r2SCAN meta-GGA run on Au2Cu2SnSb in I4mm, neutral Sn-on-Sb antisite, 30-atom cell finished: density of states within about 0.4 eV of the Fermi level = 0.314 states/eV per atom
TM run on UPd5Al2 in I4/mmm finished: density of states within about 0.4 eV of the Fermi level = 0.695 states/eV per atom, spin polarisation near the Fermi level = 65.16 %, largest spin moment on one atom = 2.172 μB
DFT-LDA run on ZrCo₂Si₂ in I4/mmm, Cd atom occupying a Co lattice site (Cd_Co), doped with 25% cadmium finished: density of states within about 0.4 eV of the Fermi level = 0.615 states/eV per atom
SCAN+rVV10 run on Zr₃Hf₂YN₆ in P1̄ finished: density of states within about 0.4 eV of the Fermi level = 0.293 states/eV per atom
DFT (PBEsol) run on ZnSr₄ in I4/mmm, Cu atom occupying a Zn lattice site (Cu_Zn), 1/5 substitution finished: density of states within about 0.4 eV of the Fermi level = 1.086 states/eV per atom
HSEsol run on Ti₄O in Pmmm finished: density of states within about 0.4 eV of the Fermi level = 0.458 states/eV per atom
BEEF-vdW run on Ga₁₀FeLa₂ in Fmmm (remark: not the ground state) finished: density of states within about 0.4 eV of the Fermi level = 0.434 states/eV per atom, spin polarisation near the Fermi level = -36.83 %, largest spin moment on one atom = 1.198 μB
HSE12 run on HfW3Pd4Si4 in Pm finished: density of states within about 0.4 eV of the Fermi level = 0.291 states/eV per atom
r2SCAN meta-GGA run on Ti₅Si in R32, neutral interstitial N atom (Nᵢ), supercell of 24 atoms finished: density of states within about 0.4 eV of the Fermi level = 0.899 states/eV per atom
HSE06 hybrid DFT run on Ta₄Zr₃C₇ in Cm finished: density of states within about 0.4 eV of the Fermi level = 0.218 states/eV per atom
WC run on Ni₆Ti₅Mg in C2/m finished: density of states within about 0.4 eV of the Fermi level = 1.048 states/eV per atom
r2SCAN+SOC run on Ga₈RhSc₂ in Cmmm, Hf atom occupying a Sc lattice site (Hf_Sc), 1/6 substitution finished: density of states within about 0.4 eV of the Fermi level = 0.301 states/eV per atom
DFT (PBEsol) run on CoRu₃Sc₂ in R3̄m, Au atom occupying a Co lattice site (Au_Co), 1/4 substitution finished: density of states within about 0.4 eV of the Fermi level = 0.997 states/eV per atom, net spin moment of the cell = 0.000 μB, largest spin moment on one atom = 0.000 μB
r2SCAN meta-GGA run on V₂Ta₄Si₅ in C2/c, Sb atom occupying a Si lattice site (Sb_Si) (next to 3 Si, 5 Ta and 2 V), 1/20 substitution finished: density of states within about 0.4 eV of the Fermi level = 0.530 states/eV per atom
DFT (PBEsol) run on Pd₆NiV in P4/mmm finished: density of states within about 0.4 eV of the Fermi level = 1.367 states/eV per atom
vdW-DF3-opt2 run on Zn₂ScLa in P4/mmm, Hf atom occupying a La lattice site (Hf_La), 1/8 substitution finished: density of states within about 0.4 eV of the Fermi level = 0.949 states/eV per atom
DFT (PBEsol) run on Fe₃MnHf₂ in R3̄m finished: density of states within about 0.4 eV of the Fermi level = 1.011 states/eV per atom, spin polarisation near the Fermi level = 6.55 %, largest spin moment on one atom = 1.587 μB
r2SCAN+SOC run on Sc₃GeN₂ in P6₃/mmc, neutral native N interstitial (Nᵢ), supercell of 36 atoms finished: density of states within about 0.4 eV of the Fermi level = 0.208 states/eV per atom
r2SCAN meta-GGA run on V₃Ti in Fm3̄m finished: density of states within about 0.4 eV of the Fermi level = 1.722 states/eV per atom
r2SCAN+SOC run on Rh₄MgSr₂Ge₃ in C222, Al atom occupying a Ge lattice site (Al_Ge) (4-fold site), 1/9 substitution finished: density of states within about 0.4 eV of the Fermi level = 0.387 states/eV per atom
GAM run on Co8Si in I4/mmm, Fe substituting for Co (next to 11 Co and 1 Si), 1 in 24 finished: density of states within about 0.4 eV of the Fermi level = 1.074 states/eV per atom, spin polarisation near the Fermi level = -70.05 %, net spin moment of the cell = 40.76 μB, largest spin moment on one atom = 2.760 μB
vdW-DF-cx run on Au₈Li₃ in C2/m finished: density of states within about 0.4 eV of the Fermi level = 0.253 states/eV per atom
SG4 run on Zn₆Au₆Ca in P6/mmm, neutral interstitial N atom (Nᵢ), supercell of 39 atoms finished: density of states within about 0.4 eV of the Fermi level = 0.311 states/eV per atom
r2SCAN+rVV10 run on VMoS₃Se in P3m1, neutral Mo-site vacancy (v_Mo) (next to 3 S and 3 Se), supercell of 36 atoms finished: density of states within about 0.4 eV of the Fermi level = 0.321 states/eV per atom, spin polarisation near the Fermi level = -21.95 %, net spin moment of the cell = 6.009 μB, largest spin moment on one atom = 0.963 μB
SG4 run on post-perovskite calcium iridate, Sb atom occupying an Ir lattice site (Sb_Ir), 1/6 substitution finished: density of states within about 0.4 eV of the Fermi level = 0.436 states/eV per atom
r2SCAN+D3(BJ) run on Al₂ZnAu₄La in R3̄m, Cu atom occupying a Zn lattice site (Cu_Zn), 1/4 substitution finished: density of states within about 0.4 eV of the Fermi level = 0.367 states/eV per atom
DFT-LDA run on In8P7As in Pmmm finished: density of states within about 0.4 eV of the Fermi level = 0.501 states/eV per atom
HSE06 hybrid DFT run on In₈RhCa₂ in P4/mmm, neutral In-site vacancy (V_In) (site 3 of 3), supercell of 33 atoms finished: density of states within about 0.4 eV of the Fermi level = 0.351 states/eV per atom
r2SCAN+SOC run on Hf3Zn3N in Fd-3m, Sr substituting for Hf, 1 in 12 (remark: doubtful: the average over energy may be far from the value at the Fermi level itself, and can even change the other way) finished: density of states within about 0.4 eV of the Fermi level = 0.525 states/eV per atom
AM05 run on BaAg2VSe2S2 in C2 finished: density of states within about 0.4 eV of the Fermi level = 0.338 states/eV per atom, spin polarisation near the Fermi level = 90.28 %, largest spin moment on one atom = 1.040 μB
HSE06 hybrid DFT run on Cu₆TiGeSe₈ in I4̄m2, neutral Se-site vacancy (V_Se) (next to 3 Cu and 1 Ti), supercell of 32 atoms finished: density of states within about 0.4 eV of the Fermi level = 0.360 states/eV per atom
vdW-DF-cx run on HfRhSi in Pnma finished: density of states within about 0.4 eV of the Fermi level = 0.611 states/eV per atom